Computed values

r2SCAN ΔSCF on r2SCAN+rVV10 geometries gives a surface O atom (bonded to H and 2 Al; donating an H bond to O; 0.2 Å below the adsorbate-free surface's top heavy atom) beside reacted MeOH (split into CH3O (on Al) and H (on O)) on clean a-Al2O3 slab (at a coverage of 0.90/nm²) (remark: one small patch, and a learned potential made the glass; other products may be lower) an O 1s BE (vs. E_vac of the adsorbate-free surface, one-point calibration to experiment) of 537.62 eV, an O 1s chemical shift referenced to the substrate's own O 1s line of 0.75 eV, an O 1s CLS in the initial-state approximation, relative to the substrate peak of 0.21 eV and a core-hole screening contribution to the O 1s BE shift relative to the substrate signal of 0.54 eV.